First-principles data

crystal & space group & case & functional & result \\
\hline
As2GaIn3N2 & Cmm2 & - & PBE & density of states within about 0.4 eV of the Fermi level 0.175 states/eV per atom \\
GaLi4Ni5 & P4/m & (1 1 0) surface, 17.5 Å film & PBE & work function 3.39 eV \\